Simulation summary

At the r2SCAN+rVV10 level, BaPb3S4 (Cmmm) shows a density of states effective mass for electrons of 0.33 m0, an effective density of states in the conduction band at 300 K of 4.7e+18 cm^-3, a spacing of the two lowest CBs of 0.30 eV, a hole eff. mass of 0.20 m0, a density of states effective mass of holes of 0.28 m0 and a 300 K effective density of valence-band states NV of 3.7e+18 cm^-3. At the r2SCAN+rVV10 level, Pr2O2IBr (P4mm) shows a density of states effective mass for electrons of 1.9 m0, an effective density of states in the conduction band at 300 K of 6.6e+19 cm^-3, a spacing of the two lowest CBs of 0.11 eV, a hole eff. mass of 1.2 m0, a density of states effective mass of holes of 3.5 m0 and a 300 K effective density of valence-band states NV of 1.7e+20 cm^-3. At the r2SCAN level, CaTiOsO6 (C2) shows a density of states effective mass for electrons of 8.5 m0, an effective density of states in the conduction band at 300 K of 6.2e+20 cm^-3, an energy difference from the first conduction band to the next with the same spin of 0.01 eV, a hole eff. mass of 48 m0, a density of states effective mass of holes of 19 m0 and a 300 K effective density of valence-band states NV of 2.1e+21 cm^-3. According to r2SCAN, AgNbWO6 (P-31c) has a density of states effective mass for electrons of 4.3 m0, an effective density of states in the conduction band at 300 K of 2.2e+20 cm^-3, a spacing of the two lowest CBs of 0.00 eV, a hole eff. mass of 1.2 m0, a density of states effective mass of holes of 2.9 m0 and a 300 K effective density of valence-band states NV of 1.3e+20 cm^-3. According to r2SCAN, Cu2HfSe3 (C2/m) has a density of states effective mass for electrons of 1.1 m0, an effective density of states in the conduction band at 300 K of 2.8e+19 cm^-3, a spacing of the two lowest CBs of 0.49 eV, a hole eff. mass of 0.96 m0, a density of states effective mass of holes of 2.1 m0 and a 300 K effective density of valence-band states NV of 7.6e+19 cm^-3. According to r2SCAN+U+rVV10, K2LiVBr6 (C2/m) has a density of states effective mass for electrons of 5.7 m0, an effective density of states in the conduction band at 300 K of 3.4e+20 cm^-3, an energy difference from the first conduction band to the next with the same spin of 1.18 eV, a hole eff. mass of 6.7 m0, a density of states effective mass of holes of 8.9 m0 and a 300 K effective density of valence-band states NV of 6.7e+20 cm^-3. At the r2SCAN level, CaCuAs2O7 (P21/c) shows a density of states effective mass for electrons of 20 m0, an effective density of states in the conduction band at 300 K of 2.3e+21 cm^-3, an energy difference from the first conduction band to the next with the same spin of 0.00 eV, a hole eff. mass of 21 m0, a density of states effective mass of holes of 13 m0 and a 300 K effective density of valence-band states NV of 1.2e+21 cm^-3. According to r2SCAN+U, Li3Cr2(PO4)2F2 (P-1) has a density of states effective mass for electrons of 5.9 m0, an effective density of states in the conduction band at 300 K of 3.6e+20 cm^-3, an energy difference from the first conduction band to the next with the same spin of 0.11 eV, an exchange splitting between the conduction band minima of the two spin channels of 0.78 eV, a hole eff. mass of 9.5 m0 and a density of states effective mass of holes of 7.2 m0. According to r2SCAN+rVV10, C16H32In2N4 (P-1) has a density of states effective mass for electrons of 4.5 m0, an effective density of states in the conduction band at 300 K of 2.4e+20 cm^-3, a spacing of the two lowest CBs of 0.26 eV, a hole eff. mass of 2.8 m0, a density of states effective mass of holes of 3.3 m0 and a 300 K effective density of valence-band states NV of 1.5e+20 cm^-3. According to r2SCAN+U, Ba3Mn2RuO9 (R3m) has a density of states effective mass for electrons of 7.9 m0, an effective density of states in the conduction band at 300 K of 5.6e+20 cm^-3, an energy difference from the first conduction band to the next with the same spin of 0.03 eV, a hole eff. mass of 8.1 m0, a density of states effective mass of holes of 7.2 m0 and a 300 K effective density of valence-band states NV of 4.8e+20 cm^-3. According to r2SCAN+rVV10, Sb5O7I (P-62c) has a density of states effective mass for electrons of 1.5 m0, an effective density of states in the conduction band at 300 K of 4.5e+19 cm^-3, a spacing of the two lowest CBs of 0.23 eV, a hole eff. mass of 1.3 m0, a density of states effective mass of holes of 2.9 m0 and a 300 K effective density of valence-band states NV of 1.2e+20 cm^-3. According to r2SCAN+U, Sr2ScWO6 (P21/c) has a density of states effective mass for electrons of 1.5 m0, an effective density of states in the conduction band at 300 K of 4.6e+19 cm^-3, an energy difference from the first conduction band to the next with the same spin of 0.00 eV, a hole eff. mass of 4.0 m0, a density of states effective mass of holes of 11 m0 and a 300 K effective density of valence-band states NV of 8.8e+20 cm^-3. At the r2SCAN level, HfSbH (P-6m2) shows a density of states effective mass for electrons of 0.68 m0, an effective density of states in the conduction band at 300 K of 1.4e+19 cm^-3, a spacing of the two lowest CBs of 0.00 eV, a hole eff. mass of 0.030 m0, a density of states effective mass of holes of 0.065 m0 and a 300 K effective density of valence-band states NV of 4.1e+17 cm^-3. According to r2SCAN, Cs4UO5 (I4/m) has a density of states effective mass for electrons of 24 m0, an effective density of states in the conduction band at 300 K of 2.9e+21 cm^-3, a spacing of the two lowest CBs of 0.49 eV, a hole eff. mass of 13 m0, a density of states effective mass of holes of 19 m0 and a 300 K effective density of valence-band states NV of 2.1e+21 cm^-3. At the r2SCAN+rVV10 level, Cs2MnNp2S6 (C2/m) shows a density of states effective mass for electrons of 19 m0, an effective density of states in the conduction band at 300 K of 2.1e+21 cm^-3, an energy difference from the first conduction band to the next with the same spin of 0.00 eV, a hole eff. mass of 21 m0, a density of states effective mass of holes of 8.4 m0 and a 300 K effective density of valence-band states NV of 6.1e+20 cm^-3. According to r2SCAN, ScNbO4 (scandium niobate) (Pnc2) has a density of states effective mass for electrons of 4.0 m0, an effective density of states in the conduction band at 300 K of 2e+20 cm^-3, a spacing of the two lowest CBs of 0.06 eV, a hole eff. mass of 5.5 m0, a density of states effective mass of holes of 8.5 m0 and a 300 K effective density of valence-band states NV of 6.2e+20 cm^-3. At the r2SCAN level, NaIn(CO3)2 (R-3) shows a density of states effective mass for electrons of 1.9 m0, an effective density of states in the conduction band at 300 K of 6.8e+19 cm^-3, a spacing of the two lowest CBs of 1.73 eV, a hole eff. mass of 4.8 m0, a density of states effective mass of holes of 27 m0 and a 300 K effective density of valence-band states NV of 3.4e+21 cm^-3. According to r2SCAN+rVV10, Cs5Br4F (I4) has a density of states effective mass for electrons of 0.39 m0, an effective density of states in the conduction band at 300 K of 6.2e+18 cm^-3, a spacing of the two lowest CBs of 1.01 eV, a hole eff. mass of 3.9 m0, a density of states effective mass of holes of 11 m0 and a 300 K effective density of valence-band states NV of 9.2e+20 cm^-3. At the r2SCAN level, half-Heusler ZrPtSn shows a density of states effective mass for electrons of 1.9 m0, an effective density of states in the conduction band at 300 K of 6.6e+19 cm^-3, a spacing of the two lowest CBs of 0.51 eV, a hole eff. mass of 0.77 m0, a density of states effective mass of holes of 2.7 m0 and a 300 K effective density of valence-band states NV of 1.1e+20 cm^-3. According to r2SCAN, Cd2SiAs4 (Pnma) has a density of states effective mass for electrons of 1.1 m0, an effective density of states in the conduction band at 300 K of 2.8e+19 cm^-3, a spacing of the two lowest CBs of 0.00 eV, a hole eff. mass of 0.39 m0, a density of states effective mass of holes of 0.46 m0 and a 300 K effective density of valence-band states NV of 7.8e+18 cm^-3. According to r2SCAN+rVV10, TaSbF10 (P-1) has a density of states effective mass for electrons of 1.3 m0, an effective density of states in the conduction band at 300 K of 3.9e+19 cm^-3, a spacing of the two lowest CBs of 0.29 eV, a hole eff. mass of 20 m0, a density of states effective mass of holes of 14 m0 and a 300 K effective density of valence-band states NV of 1.3e+21 cm^-3. At the r2SCAN+rVV10 level, BiF5 (bismuth pentafluoride) (C2/c) shows a density of states effective mass for electrons of 0.93 m0, an effective density of states in the conduction band at 300 K of 2.3e+19 cm^-3, a spacing of the two lowest CBs of 1.28 eV, a hole eff. mass of 21 m0, a density of states effective mass of holes of 26 m0 and a 300 K effective density of valence-band states NV of 3.3e+21 cm^-3. At the r2SCAN+U level, BiCoSnO5 (C2/c) shows a density of states effective mass for electrons of 10 m0, an effective density of states in the conduction band at 300 K of 8.2e+20 cm^-3, an energy difference from the first conduction band to the next with the same spin of 0.01 eV, a hole eff. mass of 4.1 m0, a density of states effective mass of holes of 5.2 m0 and a 300 K effective density of valence-band states NV of 3e+20 cm^-3. According to r2SCAN+U, bartelkeite (PbFeGe3O7(OH)2·H2O) has a density of states effective mass for electrons of 0.97 m0, an effective density of states in the conduction band at 300 K of 2.4e+19 cm^-3, an energy difference from the first conduction band to the next with the same spin of 0.00 eV, a density of states effective mass of holes of 30 m0, a 300 K effective density of valence-band states NV of 4e+21 cm^-3 and a valence-band separation Ev1 − Ev2 within the VBM spin channel of 0.00 eV. According to r2SCAN, CaTiSiO5 (C2/c) has a density of states effective mass for electrons of 3.1 m0, an effective density of states in the conduction band at 300 K of 1.4e+20 cm^-3, a spacing of the two lowest CBs of 0.05 eV, a hole eff. mass of 3.3 m0, a density of states effective mass of holes of 6.5 m0 and a 300 K effective density of valence-band states NV of 4.1e+20 cm^-3. According to r2SCAN, CsNb4Cl11 (Pmma) has a density of states effective mass for electrons of 4.0 m0, an effective density of states in the conduction band at 300 K of 2e+20 cm^-3, a spacing of the two lowest CBs of 0.00 eV, a hole eff. mass of 3.2 m0, a density of states effective mass of holes of 6.9 m0 and a 300 K effective density of valence-band states NV of 4.6e+20 cm^-3. At the r2SCAN level, CaPtH6 (R-3m) shows a density of states effective mass for electrons of 1.5 m0, an effective density of states in the conduction band at 300 K of 4.6e+19 cm^-3, a spacing of the two lowest CBs of 2.75 eV, a hole eff. mass of 0.48 m0, a density of states effective mass of holes of 0.87 m0 and a 300 K effective density of valence-band states NV of 2e+19 cm^-3. At the r2SCAN level, Ca2MnTcN4 (Pmmn) shows a density of states effective mass for electrons of 1.2 m0, an effective density of states in the conduction band at 300 K of 3.4e+19 cm^-3, an energy difference from the first conduction band to the next with the same spin of 0.41 eV, a hole eff. mass of 1.9 m0, a density of states effective mass of holes of 3.7 m0 and a 300 K effective density of valence-band states NV of 1.8e+20 cm^-3. At the r2SCAN level, SrIn2SnO6 (R3) shows a density of states effective mass for electrons of 0.25 m0, an effective density of states in the conduction band at 300 K of 3.2e+18 cm^-3, a spacing of the two lowest CBs of 4.51 eV, a hole eff. mass of 6.7 m0, a density of states effective mass of holes of 20 m0 and a 300 K effective density of valence-band states NV of 2.2e+21 cm^-3. According to r2SCAN+rVV10, NdBr2F (R3m) has a density of states effective mass for electrons of 1.1 m0, an effective density of states in the conduction band at 300 K of 2.8e+19 cm^-3, a spacing of the two lowest CBs of 1.09 eV, a hole eff. mass of 1.1 m0, a density of states effective mass of holes of 1.5 m0 and a 300 K effective density of valence-band states NV of 4.8e+19 cm^-3. At the r2SCAN level, Cu4ZrS4 (I-42m) shows a density of states effective mass for electrons of 1.7 m0, an effective density of states in the conduction band at 300 K of 5.5e+19 cm^-3, a spacing of the two lowest CBs of 0.29 eV, a hole eff. mass of 2.6 m0, a density of states effective mass of holes of 7.5 m0 and a 300 K effective density of valence-band states NV of 5.2e+20 cm^-3. According to r2SCAN+rVV10, Bi2TeSeBr2 (P3m1) has a density of states effective mass for electrons of 0.60 m0, an effective density of states in the conduction band at 300 K of 1.2e+19 cm^-3, a spacing of the two lowest CBs of 0.70 eV, a hole eff. mass of 1.2 m0, a density of states effective mass of holes of 2.6 m0 and a 300 K effective density of valence-band states NV of 1.1e+20 cm^-3.